triclinic YPSe3S (space group P-1, No. 2) | hybrid DFT (HSE06) | calculated monolayer band gap: 2.66 eV
monoclinic tin sesquisulfide (Sn2S3) (space group P21/m, No. 11) | hybrid DFT (HSE06) | calculated monolayer band gap: 1.72 eV
NaV3Br8 (space group R-3m) | r²SCAN+U+rVV10 | calculated monolayer band gap: 0.00 eV | calculated single-layer bandgap for one spin direction: 4.61 eV
monoclinic CrInF6 (space group C2/m, No. 12) | hybrid DFT (HSE06) | calculated monolayer band gap: 5.28 eV
Mg3CoCl8 (space group R-3m) | hybrid DFT (HSE06) | calculated monolayer band gap: 4.51 eV
monoclinic AuSbSe (space group Pc, No. 7) | hybrid DFT (HSE06) | calculated monolayer band gap: 1.86 eV
trigonal Sn2As2Te5 (space group P-3m1, No. 164) | hybrid DFT (HSE06) | calculated monolayer band gap: 0.41 eV
monoclinic CaHPO3·H2O (space group P21/c, No. 14) | hybrid DFT (HSE06) | calculated monolayer band gap: 7.58 eV
monoclinic PtLiBr4 (space group P21/c, No. 14) | hybrid DFT (HSE06) | calculated monolayer band gap: 1.72 eV
Cr2Te2Se (space group R-3m) | hybrid DFT (HSE06) | calculated monolayer band gap: 0.93 eV
Zr2TeSe3 (space group C2/m) | r²SCAN+rVV10 | calculated monolayer band gap: 0.26 eV | calculated minimum vertical band gap of the free-standing layer: 0.32 eV | calculated Eg (monolayer, with SOC): 0.17 eV
monoclinic CrTeSe (space group C2/m, No. 12) | r²SCAN+rVV10 | calculated monolayer band gap: 0.00 eV
GaRhF6 (space group C2/m) | hybrid DFT (HSE06) | calculated monolayer band gap: 4.14 eV
monoclinic lithium ethanethiolate (C2H5LiS) (space group P21/c, No. 14) | hybrid DFT (HSE06) | calculated monolayer band gap: 4.35 eV
monoclinic Pb2CdO2At2 (space group C2/m, No. 12) | r²SCAN+rVV10 | calculated monolayer band gap: 2.45 eV | calculated minimum vertical band gap of the free-standing layer: 2.52 eV | calculated Eg (monolayer, with SOC): 1.78 eV
triclinic MoTe4Br (space group P-1, No. 2) | hybrid DFT (HSE06) | calculated monolayer band gap: 1.64 eV
monoclinic PaBiS4 (space group C2/m, No. 12) | hybrid DFT (HSE06) | calculated monolayer band gap: 2.51 eV
UHfSe4 (space group C2/m) | r²SCAN+rVV10 | calculated monolayer band gap: 0.00 eV | calculated single-layer bandgap for one spin direction: 2.00 eV
triclinic rhenium sulfide selenide (ReSeS) (space group P-1, No. 2) | hybrid DFT (HSE06) | calculated monolayer band gap: 1.82 eV
hexagonal ScHBrCl (space group P63mc, No. 186) | r²SCAN+rVV10 | calculated monolayer band gap: 3.52 eV
rhombohedral AsP (space group R3m, No. 160) | hybrid DFT (HSE06) | calculated monolayer band gap: 2.53 eV
rhombohedral VHf3Te8 (space group R-3m, No. 166) | r²SCAN+rVV10 | calculated monolayer band gap: 0.00 eV
rhombohedral TcCu2Br6 (space group R-3, No. 148) | hybrid DFT (HSE06) | calculated monolayer band gap: 1.70 eV
orthorhombic C6H8MnO4S2 (space group P21212, No. 18) | hybrid DFT (HSE06) | calculated monolayer band gap: 3.92 eV